At the optB88-vdW//r2SCAN+rVV10 level, H2 adsorbed on AlN(0001), with NH2 on three in four of the top Al atoms and NH3 on the rest, carrying the product of N-H* + RuCp2 → N-Ru(C5H5)* + CpH (1.00 nm² cell) (remark: not checked against measurements; the polar slab has an unscreened field; the reference surface relaxed to a lower form) shows a non-dissociative adsorption energy (negative if bound) of -0.10 eV.